Simulation summary

Formula; Symmetry; Case; Functional; ²⁷Al CQ [MHz]; ηQ; Spin-up minus spin-down electron count in the atom's Voronoi cell [electrons]; net s-electron spin within the atom's projector augmented-wave sphere [electrons]; p contribution to the site's PAW-sphere spin magnetisation [electrons]; Integrated d spin density inside the atomic PAW sphere [electrons]
wurtzite AlN; P63mc; interstitial N, charge +1, spin 1, about Cs symmetry, nucleus: Al with 4 N at 1.87 to 1.90 Å, 4.46 Å from the atom with the most spin, mean of 2 alike; DFT-HSE06; -2.79; 0.65; 0.003; 0.001; 0.002; 0.001
corundum (Al2O3); -; nitrogen atom occupying an oxygen lattice site adjacent to a missing oxygen atom, charge 0, spin 1/2, about C1 symmetry, nucleus: Al with 5 O at 1.85 to 1.94 Å, with the most spin; DFT-HSE06; 6.18; 0.29; 0.261; 0.023; 0.036; 0.012